Computed values

At the AM05 level, LaY<sub>2</sub>Ga<sub>6</sub> intermetallic (R-3m) (remark: doubtful: it includes the strain energy of another functional's geometry) shows an energy of mixing from LaGa2 and YGa2 in the P6/mmm structure of 9.692 meV/atom.